First-principles data

At the r2SCAN+rVV10 level, ferroelectric orthorhombic (Pca2_1) Hf0.5Zr0.5O2(001) sandwiched between RuAl(110) electrodes under short-circuit conditions (8 cation planes thick, ordered alloy, CsCl-type RuAl strained to fit the film, abrupt single-domain model, polarization counted from cubic fluorite, with 1/2 F added for each outermost cation at its top interface, polarized away from the top interface, planes counted from the interface that the polarization points away from) (remark: not checked against measurements) shows an average cation charge from Bader analysis in cation layer 7 of 2.66 e and an average cation charge from Bader analysis in cation layer 8 of 2.34 e.
According to r2SCAN+rVV10, a shorted capacitor of tetragonal (P4mm) BaTiO3 (001) on SrO-ended SrRuO3(001) and under Pd(001) (17 cation planes thick, ending in TiO2, cubic perovskite SrRuO3 and fcc Pd strained to fit the film, abrupt single-domain model, polarized away from the top interface, reached by spontaneous reversal from the opposite polarity, planes counted from the interface that the polarization points away from) (remark: not checked against measurements) has an average cation charge from Bader analysis in cation layer 7 of 2.29 e, an average cation charge from Bader analysis in cation layer 8 of 1.56 e, an average cation charge from Bader analysis in cation layer 9 of 2.29 e, an average cation charge from Bader analysis in cation layer 10 of 1.56 e, an average cation charge from Bader analysis in cation layer 11 of 2.29 e and an average cation charge from Bader analysis in cation layer 12 of 1.56 e.
At the r2SCAN+rVV10 level, tetragonal (P4mm) PbZr0.5Ti0.5O3(001) sandwiched between short-circuited Ag(001) electrodes (16 cation planes thick, ending in (Zr,Ti)O2 below and PbO above, ordered alloy, fcc Ag strained to fit the film, single domain, polarized away from the top interface, planes counted from the interface that the polarization points away from) (remark: not checked against measurements; an interface reacted) shows an average cation charge from Bader analysis in cation layer 7 of 1.40 e, an average cation charge from Bader analysis in cation layer 8 of 2.46 e, an average cation charge from Bader analysis in cation layer 9 of 1.40 e, an average cation charge from Bader analysis in cation layer 10 of 2.46 e, an average cation charge from Bader analysis in cation layer 11 of 1.40 e and an average cation charge from Bader analysis in cation layer 12 of 2.46 e.
According to r2SCAN+rVV10, a shorted capacitor of wurtzite Al0.75Y0.25N (0001) between N-ended ZrN(111) electrodes (8 cation planes thick, ordered alloy with zigzag chains of the rarer cation, rock-salt ZrN strained to fit the film, single domain, planes counted from the interface that the polarization points away from) (remark: not checked against measurements; an electrode reconstructed; an interface reacted) has an average cation charge from Bader analysis in cation layer 7 of 2.28 e and an average cation charge from Bader analysis in cation layer 8 of 2.28 e.
According to r2SCAN+rVV10, an orthorhombic (Pca2_1) HfO2(001) ferroelectric capacitor with Ti-terminated TiN(111) electrodes at zero bias (8 cation planes thick, rock-salt TiN strained to fit the film, abrupt single-domain model, polarization counted from cubic fluorite, with 1 O added for each outermost cation at its top interface, polarized toward the top interface, planes counted from the interface that the polarization points away from) (remark: not checked against measurements) has an average cation charge from Bader analysis in cation layer 7 of 2.64 e and an average cation charge from Bader analysis in cation layer 8 of 2.57 e.
At the r2SCAN+rVV10 level, an MFM capacitor at V = 0 (film: Pca21 Hf0.5Zr0.5O2 (001), both electrodes: Mo (110)) (8 cation planes, ordered alloy, bcc Mo strained to fit the film, single-domain abrupt model, P vs cubic fluorite, P↑ (bottom to top), one added O atom between cation planes 5 and 6 from the bottom, one per 79 Å², zero net charge, planes counted from the interface that P points away from) (remark: not checked against measurements; the added atom left the layer that it was put in; the defect may be spread over several sites) shows an average cation charge from Bader analysis in cation layer 7 of 2.66 e and an average cation charge from Bader analysis in cation layer 8 of 2.34 e.
According to r2SCAN+rVV10, the short-circuited Ti/wz-Zn0.67Mg0.33O/Ti heterostructure with all layers (0001)-oriented (8 cation planes thick, ordered alloy, zigzag chains of the rarer cation, strained hcp Ti (film lattice), single domain, planes indexed from the interface at the tail of the polarization arrow) (remark: not checked against measurements; an electrode reconstructed; an interface reacted) has an average cation charge from Bader analysis in cation layer 7 of 1.11 e and an average cation charge from Bader analysis in cation layer 8 of -0.16 e.
According to r2SCAN+rVV10, a shorted capacitor of wurtzite AlN (0001) between Pt(111) electrodes (8 cation planes thick, fcc Pt strained to fit the film, single domain, with 1/3 F added for each outermost cation at its top interface, polarized toward the top interface, planes counted from the interface that the polarization points away from) (remark: not checked against measurements; an electrode reconstructed) has an average cation charge from Bader analysis in cation layer 7 of 2.40 e and an average cation charge from Bader analysis in cation layer 8 of 2.36 e.
At the r2SCAN+rVV10 level, an MFM capacitor at V = 0 (film: Pca21 Hf0.5Zr0.5O2 (001), both electrodes: W (110)) (8 cation planes thick, ordered alloy, bcc W strained to fit the film, abrupt single-domain model, polarization counted from cubic fluorite, with Ta in place of the metal of the electrode's first plane at its top interface, polarized toward the top interface, planes counted from the interface that the polarization points away from) (remark: not checked against measurements) shows an average cation charge from Bader analysis in cation layer 7 of 2.66 e and an average cation charge from Bader analysis in cation layer 8 of 2.18 e.
At the r2SCAN+rVV10 level, a wurtzite Al0.67Sc0.33N(0001) film sandwiched between two Pt(111) electrodes under short-circuit boundary conditions (8 cation planes thick, ordered alloy with zigzag chains of the rarer cation, fcc Pt strained to fit the film, abrupt single-domain model, with Al in place of the metal of the electrode's first plane at its top interface, polarized away from the top interface, planes counted from the interface that the polarization points away from) (remark: not checked against measurements; an electrode reconstructed) shows an average cation charge from Bader analysis in cation layer 7 of 2.23 e and an average cation charge from Bader analysis in cation layer 8 of 2.18 e.
At the r2SCAN+rVV10 level, a wurtzite-type AlN(0001) layer contacted on both sides by grounded TaC(110) electrodes (abrupt monodomain MFM stack, film of 8 cation layers, rs-TaC strained to its lattice, layers numbered from tail to head of P) (remark: not checked against measurements; an electrode reconstructed) shows an average cation charge from Bader analysis in cation layer 7 of 2.40 e and an average cation charge from Bader analysis in cation layer 8 of 2.26 e.
At the r2SCAN+rVV10 level, a shorted MIM structure with rhodium-terminated RhAl(001) plates and a (001)-oriented P4mm PbZr0.5Ti0.5O3 insulator (17 cation planes thick, ending in (Zr,Ti)O2, ordered alloy, CsCl-type RhAl strained to fit the film, abrupt single-domain model, planes counted from the interface that the polarization points away from) (remark: not checked against measurements; the electrode is strained by up to 5.2%) shows an average cation charge from Bader analysis in cation layer 7 of 2.46 e, an average cation charge from Bader analysis in cation layer 8 of 1.40 e, an average cation charge from Bader analysis in cation layer 9 of 2.46 e, an average cation charge from Bader analysis in cation layer 10 of 1.40 e, an average cation charge from Bader analysis in cation layer 11 of 2.46 e and an average cation charge from Bader analysis in cation layer 12 of 1.40 e.